Crystal; Space group; System; Method; E_vac − E_VBM [eV]
GaAl₄P₂As₃; #119; (1 0 0) surface plane, film thickness 4.0 Å; GAM; 5.49